Simulation summary

* orthorhombic Cd5SSe4 (Immm): PET-MAD-S 1.6 (machine-learned potential) (remark: without LO-TO splitting) highest-frequency Γ mode without LO–TO splitting 216 cm-1